First-principles data

RPBE gives Ru diffusion along the coincidence interface of Cu(111) with β-Si3N4(0001) (matched at 9:1 surface cells, rotated by 0°, Si3N4 strained by -0.3% and -0.3%) (remark: the same calculation in r2SCAN missed its lab check; an idealized interface) an energy barrier for migration along [-101] of the pair formed by Ru on a Cu site and a Cu vacancy of 1.87 eV and an energy barrier for migration along [1-21] of the pair formed by Ru on a Cu site and a Cu vacancy of 1.87 eV.